LAK on r2SCAN geometries gives an O atom (bonded to 3 Ga at 1.81 to 2.03 Å) in Ga2O3 in the amorphous state (defect-free, quenched sample 3) (remark: such values missed their lab check; a learned potential made the glass) a quadrupole coupling C_Q of ¹⁷O of 4.49 MHz.
RPBE predicts that a single W adatom on W(110) under 1.5% of biaxial tension (remark: the same calculation in r2SCAN+rVV10 missed its lab check on metal adatoms) has an adsorption energy from the free atom (negative if bound) of -6.612 eV.
RPBE//r2SCAN+rVV10 predicts that the etch step *Hf + *OH + HI(g) → *Hf-I + H2O(g) (HI turning OH into H2O) on aminated monoclinic HfO2(001), with 3.8 bridging NH2 and 3.8 bridging OH per nm² (1.06 nm² cell) (remark: not checked against measurements; other bonds change too; the surface is metastable, as it has a lower form) has a reverse barrier (from the adsorbed products) of 0.90 eV and an overall barrier (largest rise from any state to a later one, desorption included) of 1.25 eV.
ωB97M-V//PBE0-D3(BJ) predicts that the gas-phase reaction Zr(OMe)4(PH3) → Zr(OMe)4 + PH3 (remark: not checked against measurements) has a bond dissociation enthalpy at 298 K of 11.7 kJ/mol, a Gibbs energy of reaction at 298 K and 1 bar of -21 kJ/mol, a Gibbs energy of reaction at 500 K and 1 bar of -45 kJ/mol and a Gibbs energy of reaction at 700 K and 1 bar of -69 kJ/mol.
LAK ΔSCF on r2SCAN geometries gives an O atom (of a hydroxyl; neighbours Ga at 1.89 Å (which has 4 O), In at 2.25 Å (6 O); H at 0.984 Å; 0.98 Å from the defect) at interstitial H (charge -1; as a hydroxyl; nearest metals Ga at 2.5 Å, In at 2.7 Å, In at 2.9 Å, In at 2.9 Å and Zn at 3.0 Å) in InGaZnO4 in the amorphous state (remark: a learned potential made the glass; it may ionize in a larger cell; metals trap two of the electrons, and in HSE06 such forms are almost never as stable as charge +1; includes a lasting rearrangement of the glass; without the cell's charged background, about 0.2 eV higher per unit of positive charge) a core-level O 1s binding-energy shift (relative to its element's mean in the defect-free film) of 1.25 eV.
DD-PBE0 on HSE06 geometries gives interstitial Si in 4H-SiC (space group P63mc) (4H polytype, charge +3, spin 1/2, about C3v symmetry, nucleus: C with 4 Si at 1.81 to 1.90 Å, 3.64 Å from the atom with the most spin, mean of 3 alike) (remark: this charge is never the stable one) an isotropic ¹³C hyperfine coupling a of 4.21 MHz, an axial ¹³C hyperfine coupling b (A∥ = a + 2b) of 0.45 MHz and a net spin on the atom (in its Voronoi cell) of 0.004 electrons.
scalar-relativistic CCSD(T) gives a neutral Be atom interacting with a neutral Ne atom in vacuum (lowest electronic state found, relative to the separate atoms) (remark: not checked against measurements) an interaction energy (2 Å apart) of 0.662 eV, an interaction energy (2.2 Å apart) of 0.425 eV, an interaction energy (2.4 Å apart) of 0.260 eV, an interaction energy (2.6 Å apart) of 0.151 eV, an interaction energy (2.8 Å apart) of 0.083 eV and an interaction energy (3 Å apart) of 0.042 eV.
RPBE//rev-vdW-DF2 predicts that the Ru(PF3)(a) → Ru(a) + PF3(a) step on the Ru(0001) slab with a pre-existing O adlayer of 9.8 atoms per nm² (1.02 nm² cell) (remark: the layer rearranges into a higher form than its reference, and a lower one may exist; the barrier may be too high, as the path starts above the reactants' lowest state; the saddle has no imaginary mode on a rigid slab) has a reverse activation barrier from the separately adsorbed products of 1.07 eV.